Computed values

## the reaction PhEt* → cyclo[C(CHCH3)CHCHCHCHCH]* + H* on Ru(10-11), PhEt: ethylbenzene
RPBE//rev-vdW-DF2 results
remark: not checked against measurements
reaction energy with each species adsorbed separately: -0.51 eV

## the gas-phase dissociative ionization e⁻ + LiBr → Li⁺ + Br + 2 e⁻
PBE0-D3(BJ)//ωB97X-D3(BJ) results
remark: not checked against measurements
thermodynamic threshold energy at 0 K: 9.63 eV